Computed values

β-Si$_3$N$_4$(0001) surface with 6.0 NH$_2$ groups and 6.0 NH groups per nm², etch step (*N)2GeF2 + HF(g) + H2O(g) → (*N)GeF3···*NH + H2O(g) (HF adding across the Ge-N back bond, with H2O as the proton's relay; once the site has reacted with 1 HF; Ge in place of the reacting Si atom; the site also has a dative bond to *NH2), 1.50 nm² cell by HSE06-D3(BJ)//r2SCAN+rVV10 (remark: not checked against measurements) → co-adsorption energy of both molecules before reaction (negative if bound) -1.49 eV
amorphous SiO$_2$ with a surface OH concentration of 4.1 × 10¹⁴ cm⁻², etch step (*O)Si(OH)3 + H2O(g) + NH3(g) → *OH + NH3(g) + Si(OH)4(g) (H2O breaking the last Si-O back bond, with NH3 as the proton's relay; once the site has reacted with 2 H2O), at the Si that starts bonded to O at 1.60, O at 1.61, O at 1.63 and O at 1.64 Å, whose 1.63 Å bond breaks, 1.45 nm² cell by rev-vdW-DF2//r2SCAN+rVV10 (remark: not checked against measurements; one patch of a glass that a learned potential made; one site of one small amorphous model; the reference surface relaxed to a lower form; the surface is metastable, as it has a lower form) → co-adsorption energy of both molecules before reaction (negative if bound) -1.49 eV, reaction energy (from the separated reactants to the separated products) 0.78 eV, reaction energy (from the separated reactants to the separated products, at the best site found) 0.65 eV, reaction energy (from the separated reactants to the adsorbed products, before desorption) -1.17 eV, desorption energy of both gaseous products 1.95 eV